Calculated properties

formula; space group; system; functional; remark; result
a-InGaZnO4 model prepared by cooling at 3 K/ps; -; metal with a share of the trapped electrons at an O vacancy (charge 0); HSE06 on r2SCAN geometries; "such values missed their lab check; a learned potential made the glass"; "mean absolute ⁷¹Ga NQCC (C_Q) across 20 sites where that atom is Ga 22.2 MHz; smallest magnitude of the ⁷¹Ga quadrupole coupling constant C_Q over 20 sites where the metal is Ga 9.2 MHz; largest magnitude of the ⁷¹Ga quadrupole coupling constant C_Q over 20 sites where the metal is Ga 49.6 MHz; 1σ spread in the absolute ⁷¹Ga quadrupole coupling constant C_Q across 20 sites where the atom is Ga 9.2 MHz"
amorphous ternary oxide containing indium and gallium in a mole ratio of 3 to 1; -; "O atom (bonded to 3 In and 1 Ga; 2.65 Å from the defect) at an O vacancy (charge +2; the missing O was bonded to 2 In and 2 Ga; nearest metals Ga at 2.0 Å, Ga at 2.1 Å, In at 2.6 Å, In at 2.7 Å and In at 3.6 Å)"; r2SCAN; "not checked against measurements; a learned potential made the glass; without the cell's charged background, about 0.2 eV higher per unit of positive charge; with the core hole its sign may differ"; "O 1s BE shift (initial state only) vs. mean O BE of the defect-free film 0.70 eV; initial-state O 1s core-level shift (CLS) from the same atom's binding energy in the pristine structure 0.15 eV"
reaction NiCp(NO)* → Ni(Cp)* + NO* on Al/Ni-terminated NiAl(110) precovered with 6.4 CH3 per nm²; -; periodic surface cell of 0.94 square nanometres; RPBE//rev-vdW-DF2; "the saddle has no imaginary mode on a rigid slab; the reactant is unbound in this method, so this means little"; transition-state energy relative to the adsorbed reactant 0.86 eV
an isolated pair of neutral Tc and Re atoms; -; lowest electronic state found, head-on collision, by centre-of-mass energy; scalar-relativistic r2SCAN; not checked against measurements; "turning-point distance for a collision energy of 300 eV 0.943 Å; turning-point distance for a collision energy of 1000 eV 0.717 Å; turning-point distance for a collision energy of 3000 eV 0.528 Å"
[WO(C2H4NO2)(OH)2(H2O)] in water; -; "distorted octahedral, doublet, ligand bound by 1 amine N and 1 carboxyl O; ligand, in any protonation state: glycinate"; B3LYP-D4/C-PCM with no outer waters; -; "d(O–H) of the most positively charged hydrogen 0.973 Å; ZPVE 327.8 kJ mol⁻¹; coordination number of tungsten 6"
reactant complex of the gas-phase ligand exchange MoCp2Cl2 + AlH3 → MoHCpCl2 + AlH2Cp; -; 2S+1 = 1; ωB97M-V//ωB97X-D3(BJ); not checked against measurements; enthalpy relative to the separated reactants at 298 K -111.7 kJ mol⁻¹
Ge(111), with one H on each top Ge atom, after adsorbing 1.6 O per nm²; -; 1.25 nm² cell; r2SCAN+rVV10; from a provisional projection; "mean ICOHP in the starting surface of the germanium–germanium back bonds that remain intact, surface Ge subsequently bonded to 1 added O -5.29 eV; mean ICOHP of remaining germanium–germanium back bonds after the modification at surface Ge attached to 1 added O -5.32 eV"
TiN; Fm-3m; cleavage through a sheet of Al on Ti sites in the (100) plane, 2.79 Al per nm² or 1 per 4 primitive cells of the plane, neutral cell, cut between atomic planes 2.12 Å apart, with Ti and N outermost on both sides; r2SCAN; -; "rigid decohesion energy at an opening of 2.2 Å 3.357 J/m2; energy per unit area to pull the two halves far apart without relaxation 3.622 J/m2"
bare monoclinic ZrO2(-111); -; "S atom (in ClOS; bonded to O and Cl, and to O of the surface) of reacted SOCl2 (split into ClOS (on O and Zr) and Cl (on Zr)), coverage 0.75 per nm²"; r2SCAN+rVV10; other products may be lower; "interatomic distance between bonded S and O atoms 1.46 Å; interatomic distance between bonded S and Cl atoms 2.38 Å; length of the S-O bond to the substrate 1.52 Å; vertical distance above the highest heavy atom of the adsorbate-free surface 1.4 Å"
2H-MoS2; P63/mmc; Cl on S's site, net spin 0 μB at charge +1 and 1 μB at charge 0; HSE06; such values missed their lab check; "reorganization energy in charge state +1, from the optimized geometry of charge state 0 0.32 eV; S (q = +1, from the q = 0 geometry) 9.8; ħω_eff, charge state q = +1, along the +1/0 configuration coordinate 32 meV; reorganization energy in charge state 0, from the optimized geometry of charge state +1 0.15 eV; S (q = 0, from the q = +1 geometry) 7.6; ħω_eff, charge state q = 0, along the +1/0 configuration coordinate 19 meV"
In-Ga-Zn oxide (amorphous, 1:3:2 metal atomic ratio); -; O atom (bonded to 2 Ga and 1 Zn at 1.83 to 1.92 Å) (the higher in coupling of 2 such), defect-free, melt-quenched sample 8; r2SCAN; "such values missed their lab check; a learned potential made the glass"; "¹⁷O QCC (C_Q) 5.98 MHz; electric field gradient asymmetry parameter 0.38"
In-Ga-Zn oxide (amorphous, 2:1:3 metal atomic ratio); -; "O atom (bonded to 1 In, 1 Ga and 1 Zn; 3.40 Å from the defect) at interstitial H (charge +1; as a hydroxyl; nearest metals In at 2.6 Å, Ga at 2.6 Å, In at 2.7 Å, In at 3.1 Å and In at 3.2 Å)"; LAK on r2SCAN geometries; "such values missed their lab check; a learned potential made the glass; includes a lasting rearrangement of the glass"; ¹⁷O QCC (C_Q) 4.98 MHz
wurtzite AlN; P63mc; Ge on Al's site next to Mg on Al's site, in its lowest form at each charge; DD-r2SCAN; "the pair may not be bound; not checked against measurements"; "(0/2-) thermodynamic transition level above the valence band edge 5.81 eV; shift per unit pressure of the (0/-2) defect level measured from the valence band edge, ET − EV 30 meV/GPa; shift per unit pressure of the (0/-2) trap depth measured from the conduction band edge, EC − ET 14 meV/GPa"
a bilayer of boron phosphide on MoSSe (Se-Mo-S from the bottom) in AbA Ba stacking; -; sites lettered from the bottom, anions in capitals, strained to a common lattice; rev-vdW-DF2; not checked against measurements; computed energy band gap 0.94 eV
diamond cubic Si; -; substitutional Au impurity complexed with a substitutional In impurity, charge +1, spin 1/2, about Cs symmetry, nucleus: Si with 3 Si at 2.33 to 2.37 Å and 1 Au at 2.43 Å, 4.15 Å from the atom with the most spin, mean of 2 alike; r2SCAN on HSE06 geometries; "rough, as it's sensitive to the k-mesh; the isotropic part lacks core polarization"; "isotropic hyperfine constant a(²⁹Si) -16.1 MHz; ²⁹Si anisotropic hyperfine parameter b (with A∥ = a + 2b) -8.12 MHz"
amorphous ternary oxide containing indium and gallium in a mole ratio of 1 to 5; -; "Ga atom (neighbours O at 1.78, 1.85, 1.91 and 1.96 Å; nearest metal In at 3.10 Å; 1.64 Å from the defect) at an O vacancy (charge +2; the missing O was bonded to 3 Ga; nearest metals Ga at 1.6 Å, Ga at 2.4 Å, Ga at 3.1 Å, In at 3.3 Å and Ga at 3.6 Å)"; LAK on r2SCAN geometries; "such values missed their lab check; a learned potential made the glass; includes a lasting rearrangement of the glass"; "⁷¹Ga quadrupole coupling C_Q (eQV_zz/h) 33.5 MHz; electric field gradient asymmetry parameter 0.70"
IrAl; Pm-3m; vacancy-mediated migration of La, substituting for Al, as a complex with a vacant Al site; r2SCAN; "not checked against measurements; the ideal crystal is unstable in this method"; vacancy–solute binding energy, positive for attraction 0.31 eV
Ru on a Si site at the Σ5 (310)[001] symmetric tilt grain boundary of CaF2-type NiSi2; -; area per solute atom of 0.92 nm²; r2SCAN; "not checked against measurements; may depend strongly on the coverage; the fracture surfaces are metastable; the cut leaves faces that lie above the crystal's plain ones"; "ΔW_sep per solute atom (Rice-Wang), as-cleaved solute site, negative for embrittlement 1.36 eV; solute-induced change in work of separation, without solute migration to a more stable surface site 0.24 J/m2; E(solute at its as-cleaved free-surface site) − E(solute substituted in bulk NiSi2) 0.91 eV"
reaction NbBr5* → NbBr4* + Br* on Si-terminated NbSi2(10-12) precovered with 6.5 Br per nm²; -; periodic surface cell of 1.53 square nanometres; harmonic transition-state theory on r2SCAN+rVV10//rev-vdW-DF2; "the same calculation in rev-vdW-DF2 missed its lab check on clean surfaces' barriers; the surface itself rearranges; the barrier may be far too high, as the top wasn't joined to the reactant; no saddle, as the path falls straight to the products; may be too fast, as any rise to the separated fragments isn't counted"; "decadic logarithm of the forward rate coefficient in s⁻¹ at 200 °C 7.8; decadic logarithm of the forward rate coefficient in s⁻¹ at 300 °C 8.7; decadic logarithm of the forward rate coefficient in s⁻¹ at 400 °C 9.3"
Nd-substituted polar orthorhombic ZrO2 with Nd on 6.25% of cation sites and 1.56% of the O sites vacant to compensate it; -; in-plane lattice fixed to the polar phase's (001) plane at -2% biaxial strain, most stable orientation of this phase, one Zr30Nd2O63 special quasirandom structure; HSE06 on r2SCAN+rVV10 geometries; "not checked against measurements; 4f levels left out"; "energy of the highest filled state with respect to the polar Pca2_1 film's, with the anions as the alignment reference -0.06 eV; conduction band minimum relative to that of the polar Pca21 film (aligned at the anions) -0.05 eV"
2H-MoTe2 (P63/mmc) with N on 2.08% of the Te sites (5.4×10²⁰ cm⁻³); -; bulk layered crystal, periodic array of neutral dopants, at the undoped r2SCAN+rVV10 lattice, no spin-orbit coupling; r2SCAN on r2SCAN+rVV10 geometries; "not checked against measurements; its carriers are neither clearly free nor bound"; "conduction-band shift ΔEc relative to the undoped crystal, aligned at the host cores 0.067 eV; remaining spectral weight at the bottom of the conduction band 85 %; CBM weight on N 0.1 %; conduction-band-edge spin splitting ΔEc (minority − majority) 0.017 eV"
gaseous Ta(SiMe3)F4; -; name: tetrafluoro(trimethylsilyl)tantalum; G0W0@ωB97X-D3(BJ)//ωB97X-D3(BJ); not checked against measurements; "EB of occupied level 7 (numbered from the HOMO, degenerate levels grouped) 14.7 eV; EB of occupied level 8 (numbered from the HOMO, degenerate levels grouped) 14.8 eV; EB of occupied level 9 (numbered from the HOMO, degenerate levels grouped) 14.9 eV; EB of occupied level 10 (numbered from the HOMO, degenerate levels grouped) 15.0 eV; EB of occupied level 11 (numbered from the HOMO, degenerate levels grouped) 15.2 eV; EB of occupied level 12 (numbered from the HOMO, degenerate levels grouped) 15.2 eV"
restructured form of amorphous Al2O3 with F; -; recoil ejection of O from the surface, O atom 1.41 Å below the topmost atom, with 3 O-Al bonds to the surface, recoil along the outward surface normal, 1.11 nm² cell, 0 K; r2SCAN molecular dynamics; "not checked against measurements; a learned potential made the glass"; "estimated asymptotic outward kinetic energy of O for an initial recoil energy of 12.66 eV 0.63 eV; estimated asymptotic outward kinetic energy of O for an initial recoil energy of 13.19 eV 1.48 eV; estimated asymptotic outward kinetic energy of O for an initial recoil energy of 14.3 eV 2.95 eV"
a-Si3N4 with 4.3 NH2 sites/nm² and 4.3 NH sites/nm²; -; "band of the rock of CH3 bonded to Si (mixed with the wag of NH2 bonded to Si; the 4th highest in wavenumber of 4 such; one mode per cell) at the reacting site after the step N-H* + SiMe3(NMe2) → N-SiMe3* + HNMe2, slab model with a cell area of 1.2 nm²"; r2SCAN+rVV10; "one small patch, and a learned potential made the glass; the product may have lower forms"; contribution of the assigned motion to the band 58 %